α-cristobalite SiO2(101) surface with 4.9 single silanol groups per nm², gain peak (mostly the bend of OH bonded to Si) in the infrared difference spectrum (after less before, reacting groups only, field normal to the surface, 20 cm-1 line width) of the step O-H* + Hf(NEtMe)4 → O-Hf(NEtMe)3* + HNEtMe, cell area 1.6 nm² / r²SCAN+rVV10 (remark: such values missed their lab check in r2SCAN+rVV10; the product may have lower forms) / harmonic wavenumber: 1209 cm-1
otherwise hydrogen-terminated Si(111) surface, band of the symmetric Si-Cl stretch of Cl bonded to Si (mixed with the Si-Si stretch of SiH bonded to two Cl and Si; one mode per cell) at the reacting site after the step SiH2Cl2(g) → SiHCl2* + H* (at two neighbouring top atoms (bare Si and bare Si)), cell area 1.2 nm² / rev-vdW-DF2 (remark: the product may have lower forms) / harmonic wavenumber: 517 cm-1